Nb3Se2 in I4/mmm; r2SCAN+D4; ρ_calc: 7.33 g/cm3; E_compound − E_competing phases: 21 meV atom⁻¹; electronic density of states at the Fermi level N(EF): 0.37 per eV per atom
KTlCO₃ in C2/c; r2SCAN+rVV10; ρ_calc: 5.32 g/cm3; E_compound − E_competing phases: 8 meV atom⁻¹; cohesive energy: 4.85 eV per atom
MgPt7 in Fm-3m; r²SCAN; ρ_calc: 18.96 g/cm3; E_compound − E_competing phases: -18 meV atom⁻¹; cohesive energy: 5.53 eV per atom; electronic density of states at the Fermi level N(EF): 1.14 per eV per atom
Ba₅GeTa₃₆O₉₆ in C2; r²SCAN; ρ_calc: 8.07 g/cm3; E_compound − E_competing phases: 7 meV atom⁻¹; cohesive energy: 7.27 eV per atom
NaP in P2₁2₁2₁; r2SCAN+rVV10; ρ_calc: 2.16 g/cm3; E_compound − E_competing phases: 6 meV atom⁻¹; cohesive energy: 2.86 eV per atom
Sc₃SnB in Pm3̄m; r²SCAN; ρ_calc: 4.37 g/cm3; E_compound − E_competing phases: -11 meV atom⁻¹; cohesive energy: 4.99 eV per atom; electronic density of states at the Fermi level N(EF): 0.24 per eV per atom
VS₂ in P6₃/mmc; r2SCAN+rVV10; ρ_calc: 3.65 g/cm3; E_compound − E_competing phases: 22 meV atom⁻¹; cohesive energy: 4.74 eV per atom; electronic density of states at the Fermi level N(EF): 0.24 per eV per atom
NiS2O6F2 in P-3; r2SCAN+U; ρ_calc: 2.91 g/cm3; E_compound − E_competing phases: -50 meV atom⁻¹
Ti₄CrBi₂ in I4/mcm; r²SCAN; ρ_calc: 7.77 g/cm3; E_compound − E_competing phases: -12 meV atom⁻¹; cohesive energy: 4.05 eV per atom; electronic density of states at the Fermi level N(EF): 0.25 per eV per atom
La₃₂PN₃₁ in Pm3̄m; r2SCANh; ρ_calc: 6.74 g/cm3; E_compound − E_competing phases: 35 meV atom⁻¹
Sc2RuIn in P4/mmm; r²SCAN; ρ_calc: 6.57 g/cm3; E_compound − E_competing phases: -31 meV atom⁻¹; cohesive energy: 4.84 eV per atom; electronic density of states at the Fermi level N(EF): 0.31 per eV per atom
MnCo₅Ga₂ in P4/mmm; r²SCAN; ρ_calc: 8.79 g/cm3; E_compound − E_competing phases: -24 meV atom⁻¹; cohesive energy: 4.26 eV per atom; electronic density of states at the Fermi level N(EF): 0.39 per eV per atom